* monoclinic Bi₂Sn₈As₃P [Pm]: HSE06 calculated band gap 0.0 eV
* chalcopyrite CdSnAs2 [I-42d], Cu substituting for Sn, 1 in 8: mBEEF (remark: doubtful: it includes the strain energy of another functional's geometry) substitution energy 2.0 eV
* orthorhombic Ti₆CO₂ [Pnnm]: PBEsol formation energy -1.5 eV/atom
* tetragonal Al₈PdTi₂ [P4/mmm], hafnium substitutional on titanium, 1/8 substitution: PET-OMat-S (machine-learned potential) substitution energy -0.1 eV
* Ba2AuSb, (110) film, about 12 Å thick (on the ordered crystal's own axes), with As for the outermost Sb: r2SCAN ionization potential 2.9 eV
* hexagonal GaFe₆Mn [P6̄m2], neutral helium interstitial, 24-atom cell, chemical potentials of the pure elements: OFR2 (remark: doubtful: it includes the strain energy of another functional's geometry) formation energy 4.7 eV
* NiPo [P63/mmc], (10-10) surface, 7.2 Å film: LDA surface energy 0.8 J/m2
* orthorhombic Al₃Pd [Pnma], neutral palladium-site vacancy, 32-atom supercell, Pd-rich conditions: r²SCAN+SOC (remark: doubtful: it includes the strain energy of another functional's geometry) formation energy 2.8 eV
* tetragonal Mo₅Ta₄ (110) [I4/mmm], slab thickness = 20.3 Å: EAM (force field) surface energy 2.2 J/m2
* tetragonal PdRb₂Br₄Cl₂ (101) [I4/mmm], slab thickness = 11.8 Å: rev-vdW-DF2 ionization potential 6.2 eV
* tetragonal SrSe₃ [P4̄2₁m]: B3LYP calculated band gap 2.5 eV
* monoclinic MoTaS₃Se [Cm], freestanding sheet, layer number N = 1: r²SCAN+D3(BJ) cleavage energy 0.5 J/m2
* cubic NiRh₃ [Pm3̄m]: PBEsol density of states within about 0.2 eV of the Fermi level 1.436 states/eV per atom, spin polarisation near the Fermi level -2.27 %, shear modulus (Hill average) 142.4 GPa, Young's modulus (Hill average) 363.3 GPa, elastic constant C11 405.7 GPa, elastic constant C12 201.8 GPa
* monoclinic digallium pentatelluride [C2/m]: rVV10 volume 33 Å³/atom
* tetragonal Ni₂RhScB [P4/mmm]: HSE12 density of states within about 0.4 eV of the Fermi level 0.399 states/eV per atom
* tetragonal InAg₂Au [I4̄m2], cadmium substitutional on indium, 1/8 substitution: r²SCAN+D3(BJ) density of states within about 0.4 eV of the Fermi level 0.301 states/eV per atom
* tetragonal SnCd₃Se₄ (100) [I4̄2m], slab thickness = 12.5 Å: HISS ionization potential 6.0 eV
* WPt3 [Pmmn], neutral W-on-Pt antisite (site 2 of 2), 32-atom cell, W-rich: PBEsol formation energy 0.1 eV
* L-Mg₂NF (001), slab thickness = 10.0 Å: r2SCAN share of 589 nm light that the free film absorbs 0.000 %, share of 193 nm light that the free film absorbs 7.522 %
* tetragonal SnMgRb₂Te₄ [I4̄2m]: r2SCAN electron effective mass 0.44 m_e
* tetragonal ZnCdO₂ [I4̄2d], neutral zinc-site vacancy, supercell of 32 atoms: r²SCAN+D3(BJ)-ATM net spin moment of the cell 1.93 μB, largest spin moment on one atom 0.332 μB
* Cu6As2PS7 [P1], close pair: WC (remark: doubtful: it includes the strain energy of another functional's geometry) interaction energy of the pair (negative for attraction) -0.046 eV
* orthorhombic Al₃Ta₅ [Cmmm], titanium substitutional on tantalum (site 1 of 3), 1/20 substitution: r2SCAN lattice constant a 8.549 Å, lattice constant b 8.664 Å, lattice constant c 3.666 Å, mean distance from the doped site to its 12 nearest neighbours 2.902 Å, change in volume per atom -0.242 %
* tetragonal Al₈Cr (001) [I4/mmm], slab thickness = 5.9 Å: PBEsol density of states within about 0.2 eV of the Fermi level 0.667 states/eV per atom, spin polarisation near the Fermi level 5.86 %, largest spin moment on one atom 3.236 μB